NH2/NH3-terminated AlN(0001), with NH2 on 3/4 and NH3 on 1/4 of the topmost Al atoms, tetrakis(tert-butoxo)hafnium adsorbed, 1.00 nm² supercell by transition-state theory on rev-vdW-DF2//r²SCAN+rVV10 (remark: not checked against measurements; crowded by its periodic images; the polar slab has an unscreened field) => Arrhenius activation energy of molecular desorption (250 °C) 0.90 eV, log10 of the rate constant of molecular desorption in s⁻¹ (150 °C) 8.6, log10 of the rate constant of molecular desorption in s⁻¹ (250 °C) 10.7, log10 of the rate constant of molecular desorption in s⁻¹ (350 °C) 12.0, log10 of the rate constant of molecular desorption in s⁻¹ (450 °C) 13.0
hydroxylated (-111) surface of monoclinic HfO2 with terminal and bridging OH coverages of 2.3 and 2.3 nm⁻², respectively, aniline adsorbed, 1.31 nm² supercell by transition-state theory on HSE06-D3(BJ)//r²SCAN+rVV10 (remark: not checked against measurements) => Arrhenius activation energy of molecular desorption (250 °C) 1.64 eV, log10 of the rate constant of molecular desorption in s⁻¹ (150 °C) -1.4, log10 of the rate constant of molecular desorption in s⁻¹ (250 °C) 2.3, log10 of the rate constant of molecular desorption in s⁻¹ (350 °C) 4.8, log10 of the rate constant of molecular desorption in s⁻¹ (450 °C) 6.6
bare (111) face of copper, RuO4 adsorbed on a full inhibitor layer of diethyl sulfide (bound by Et2S → C4H9S* + ½ H2; 2.7 per nm²), less one molecule per cell,, 1.48 nm² supercell by transition-state theory on r²SCAN+rVV10 (remark: not checked against measurements; with estimated vibrations) => Arrhenius activation energy of molecular desorption (250 °C) 3.99 eV, log10 of the prefactor of molecular desorption in s⁻¹ (250 °C) 17.0, log10 of the rate constant of molecular desorption in s⁻¹ (150 °C) -30.5, log10 of the rate constant of molecular desorption in s⁻¹ (250 °C) -21.4, log10 of the rate constant of molecular desorption in s⁻¹ (350 °C) -15.3
amorphous SiO2 with a methylated surface, used as a model of SiOCH, having 2.8 Si-CH3 and 1.4 OH per square nanometer, bis(ethylcyclopentadienyl)ruthenium adsorbed on a full inhibitor layer of tris(dimethylamino)(methyl)silane (bound by SiMe(NMe2)3 + H* → SiC5H15N2* + C2H7N; 0.7 per nm²), 1.45 nm² supercell by transition-state theory on ωB97M-V//r²SCAN+rVV10 (remark: not checked against measurements; one patch of a glass that a learned potential made; the slab may have a lower form; with estimated vibrations) => Arrhenius activation energy of molecular desorption (250 °C) 0.70 eV, log10 of the rate constant of molecular desorption in s⁻¹ (150 °C) 9.9, log10 of the rate constant of molecular desorption in s⁻¹ (250 °C) 11.5, log10 of the rate constant of molecular desorption in s⁻¹ (350 °C) 12.6
bare C54-TiSi2(001), tricarbonyl(cycloheptatriene)molybdenum adsorbed, 1.57 nm² cell by transition-state theory on optB88-vdW//r²SCAN+rVV10 (remark: not checked against measurements; a lower, reacted state exists; includes a rearrangement of the surface; the adsorbed molecule has a nearly broken bond; the slab has a lower form) => Arrhenius activation energy of molecular desorption (250 °C) 2.98 eV, log10 of the rate constant of molecular desorption in s⁻¹ (150 °C) -15.4, log10 of the rate constant of molecular desorption in s⁻¹ (250 °C) -8.6, log10 of the rate constant of molecular desorption in s⁻¹ (350 °C) -4.0, log10 of the rate constant of molecular desorption in s⁻¹ (450 °C) -0.7
bare (110) face of molybdenum, tetrakis(dimethylamido)hafnium adsorbed on a full inhibitor layer of acetic acid (bound by AcOH → C2H3O* + O* + ½ H2; 3.9 per nm²), 1.54 nm² supercell by transition-state theory on r²SCAN+rVV10 (remark: not checked against measurements; with estimated vibrations) => Arrhenius activation energy of molecular desorption (250 °C) 0.83 eV, log10 of the prefactor of molecular desorption in s⁻¹ (250 °C) 19.1, log10 of the rate constant of molecular desorption in s⁻¹ (150 °C) 9.2, log10 of the rate constant of molecular desorption in s⁻¹ (250 °C) 11.1, log10 of the rate constant of molecular desorption in s⁻¹ (350 °C) 12.4
clean TiN (100) facet, MoCl5 adsorbed on a full inhibitor layer of ethanol (bound by EtOH → C2H5O* + ½ H2; 6.7 per nm²), less one molecule per cell,, 1.78 nm² supercell by transition-state theory on rev-vdW-DF2//r²SCAN+rVV10 (remark: not checked against measurements; with estimated vibrations) => Arrhenius activation energy of molecular desorption (400 °C) 1.93 eV, log10 of the rate constant of molecular desorption in s⁻¹ (250 °C) 0.6, log10 of the rate constant of molecular desorption in s⁻¹ (400 °C) 4.8, log10 of the rate constant of molecular desorption in s⁻¹ (550 °C) 7.4
amorphous Ta2O5 surface with an OH density of 4.7 nm⁻², bis(ethylcyclopentadienyl)ruthenium adsorbed on a full inhibitor layer of trimethoxy(propyl)silane (bound by Si(nPr)(OMe)3 + H* → SiC5H13O2* + CH4O; 1.6 per nm²), 1.27 nm² supercell by transition-state theory on rev-vdW-DF2//r²SCAN+rVV10 (remark: not checked against measurements; one patch of a glass that a learned potential made; the slab has a lower form; with estimated vibrations) => Arrhenius activation energy of molecular desorption (250 °C) 0.73 eV, log10 of the rate constant of molecular desorption in s⁻¹ (150 °C) 9.5, log10 of the rate constant of molecular desorption in s⁻¹ (250 °C) 11.2, log10 of the rate constant of molecular desorption in s⁻¹ (350 °C) 12.3
bare (0001) face of ruthenium, RuO4 adsorbed on a full inhibitor layer of trichloro(propyl)silane (bound by Si(nPr)Cl3 → SiC3H7Cl* + 2 Cl*; 1.3 per nm²), less one molecule per cell,, 1.57 nm² supercell by transition-state theory on rev-vdW-DF2//r²SCAN+rVV10 (remark: not checked against measurements; with estimated vibrations) => Arrhenius activation energy of molecular desorption (250 °C) 4.17 eV, log10 of the rate constant of molecular desorption in s⁻¹ (150 °C) -31.9, log10 of the rate constant of molecular desorption in s⁻¹ (250 °C) -22.4, log10 of the rate constant of molecular desorption in s⁻¹ (350 °C) -16.0
amorphous Al2O3 surface with an OH density of 7.2 nm⁻², phenol adsorbed, 1.11 nm² supercell by transition-state theory on rev-vdW-DF2//r²SCAN+rVV10 (remark: not checked against measurements; includes a surface proton's move; one patch of a glass that a learned potential made; the slab has a lower form) => Arrhenius activation energy of molecular desorption (250 °C) 1.10 eV, log10 of the rate constant of molecular desorption in s⁻¹ (150 °C) 5.0, log10 of the rate constant of molecular desorption in s⁻¹ (250 °C) 7.6, log10 of the rate constant of molecular desorption in s⁻¹ (350 °C) 9.2, log10 of the rate constant of molecular desorption in s⁻¹ (450 °C) 10.4
amorphous Si3N4 with 4.3 NH2 and 4.3 NH per nm², butanethiol adsorbed, 1.16 nm² cell by transition-state theory on optB88-vdW//r²SCAN+rVV10 (remark: not checked against measurements; one patch of a glass that a learned potential made; the slab has a lower form) => Arrhenius activation energy of molecular desorption (250 °C) 0.77 eV, log10 of the rate constant of molecular desorption in s⁻¹ (150 °C) 8.2, log10 of the rate constant of molecular desorption in s⁻¹ (250 °C) 9.9, log10 of the rate constant of molecular desorption in s⁻¹ (350 °C) 11.1, log10 of the rate constant of molecular desorption in s⁻¹ (450 °C) 12.0
bare W(110), MoOF4 adsorbed on a full inhibitor layer of acetic acid (bound by AcOH → C2H3O2* + ½ H2; 7.4 per nm²), 1.48 nm² cell by transition-state theory on rev-vdW-DF2//r²SCAN+rVV10 (remark: not checked against measurements; each molecule is taken to wait as the bound ion; the adsorbed precursor is ionized, so this holds only at about one per cell; with estimated vibrations) => Arrhenius activation energy of molecular desorption (400 °C) 1.09 eV, log10 of the rate constant of molecular desorption in s⁻¹ (250 °C) 5.4, log10 of the rate constant of molecular desorption in s⁻¹ (400 °C) 7.8, log10 of the rate constant of molecular desorption in s⁻¹ (550 °C) 9.2
bare (111) face of platinum, butylphosphonic acid adsorbed, 1.07 nm² supercell by transition-state theory on rev-vdW-DF2//r²SCAN+rVV10 (remark: this method missed its lab check on desorption; its electronic state is in doubt) => Arrhenius activation energy of molecular desorption (250 °C) 1.25 eV, log10 of the rate constant of molecular desorption in s⁻¹ (150 °C) 4.2, log10 of the rate constant of molecular desorption in s⁻¹ (250 °C) 7.1, log10 of the rate constant of molecular desorption in s⁻¹ (350 °C) 9.0, log10 of the rate constant of molecular desorption in s⁻¹ (450 °C) 10.4
amorphous TiO2 surface with an OH density of 4.1 nm⁻², H2O adsorbed on a full inhibitor layer of acetylacetone (enol) (bound by Hacac + OH* → C5H7O2* + H2O; 2.0 per nm²), 1.46 nm² supercell by transition-state theory on optB88-vdW//r²SCAN+rVV10 (remark: r2SCAN+rVV10 missed its lab check on layers' densities and losses; one patch of a glass that a learned potential made) => Arrhenius activation energy of molecular desorption (250 °C) 0.61 eV, log10 of the rate constant of molecular desorption in s⁻¹ (150 °C) 8.6, log10 of the rate constant of molecular desorption in s⁻¹ (250 °C) 10.0, log10 of the rate constant of molecular desorption in s⁻¹ (350 °C) 10.9, log10 of the rate constant of molecular desorption in s⁻¹ (450 °C) 11.6
clean TiC (100) facet, butanethiol adsorbed, 1.21 nm² supercell by transition-state theory on optB88-vdW//r²SCAN+rVV10 (remark: not checked against measurements) => Arrhenius activation energy of molecular desorption (250 °C) 0.97 eV, log10 of the rate constant of molecular desorption in s⁻¹ (150 °C) 5.9, log10 of the rate constant of molecular desorption in s⁻¹ (250 °C) 8.1, log10 of the rate constant of molecular desorption in s⁻¹ (350 °C) 9.6, log10 of the rate constant of molecular desorption in s⁻¹ (450 °C) 10.7
a-WO3 with 4.1 OH/nm² (W native oxide model), tricarbonyl(2,3-dimethylbutadiene)ruthenium adsorbed, 1.46 nm² supercell by transition-state theory on r²SCAN+rVV10 (remark: not checked against measurements; one patch of a glass that a learned potential made) => Arrhenius activation energy of molecular desorption (250 °C) 0.73 eV, log10 of the prefactor of molecular desorption in s⁻¹ (250 °C) 18.3, log10 of the rate constant of molecular desorption in s⁻¹ (150 °C) 9.6, log10 of the rate constant of molecular desorption in s⁻¹ (250 °C) 11.3, log10 of the rate constant of molecular desorption in s⁻¹ (350 °C) 12.4, log10 of the rate constant of molecular desorption in s⁻¹ (450 °C) 13.1
bare Ge(100) slab with buckled Ge–Ge dimers in p(2×2) periodicity, AsH3 adsorbed, 1.28 nm² supercell by transition-state theory on rev-vdW-DF2//r²SCAN+rVV10 (remark: this method missed its lab check on desorption) => Arrhenius activation energy of molecular desorption (250 °C) 0.50 eV, log10 of the rate constant of molecular desorption in s⁻¹ (150 °C) 9.2, log10 of the rate constant of molecular desorption in s⁻¹ (250 °C) 10.4, log10 of the rate constant of molecular desorption in s⁻¹ (350 °C) 11.2, log10 of the rate constant of molecular desorption in s⁻¹ (450 °C) 11.7
bare (0001) face of cobalt, Hf(NO3)4 adsorbed, 0.84 nm² supercell by transition-state theory on optB88-vdW//r²SCAN+rVV10 (remark: not checked against measurements; a lower, reacted state exists) => Arrhenius activation energy of molecular desorption (250 °C) 2.31 eV, log10 of the rate constant of molecular desorption in s⁻¹ (150 °C) -8.0, log10 of the rate constant of molecular desorption in s⁻¹ (250 °C) -2.7, log10 of the rate constant of molecular desorption in s⁻¹ (350 °C) 0.8, log10 of the rate constant of molecular desorption in s⁻¹ (450 °C) 3.4
amorphous MoO3 with an OH density of 4.1 nm⁻², as a model of native Mo oxide, Hf(NO3)4 adsorbed, 1.46 nm² supercell by transition-state theory on ωB97M-V//r²SCAN+rVV10 (remark: not checked against measurements; one patch of a glass that a learned potential made) => Arrhenius activation energy of molecular desorption (250 °C) 1.00 eV, log10 of the rate constant of molecular desorption in s⁻¹ (150 °C) 7.7, log10 of the rate constant of molecular desorption in s⁻¹ (250 °C) 10.0, log10 of the rate constant of molecular desorption in s⁻¹ (350 °C) 11.6, log10 of the rate constant of molecular desorption in s⁻¹ (450 °C) 12.6